Computed values

TiNbGe4 (1 1 0) [No. 22], 6.5 Å thick film
functional: PBE
remark: doubtful: it includes the strain energy of another functional's geometry
surface energy σ: 1.35 J/m^2

YSc4N5 (1 0 0) [No. 12], 14.1 Å thick film
functional: PBE
surface energy σ: 2.79 J/m^2

ordered GaSe0.5S0.5 (1 0 0) [No. 31], 9.3 Å thick film
functional: LAK
remark: doubtful: it includes the strain energy of another functional's geometry
surface energy σ: 0.60 J/m^2

stishovite (SiO2) [P42/mnm], (001) surface, 4.0 Å film
functional: PBE+D4
surface energy σ: 3.35 J/m^2
expt.: SiO2 (amorphous): mean surface energy = 0.26 J/m² (296 K, total surface energy, anhydrous, heat of solution)

NaMnP [P4/nmm], (100) surface, 7.5 Å film
functional: PBE
surface energy σ: 0.95 J/m^2

Ga3Ge2 (10-11) [No. 166], 10.5 Å thick film
functional: rev-vdW-DF2
remark: doubtful: it includes the strain energy of another functional's geometry
surface energy σ: 0.52 J/m^2

NbSiC2 (11-20) [No. 160], 9.6 Å thick film
functional: PBE
surface energy σ: 1.66 J/m^2

L10 PdAu [P4/mmm], (110) surface, 6.0 Å film
functional: r2SCAN
surface energy σ: 1.50 J/m^2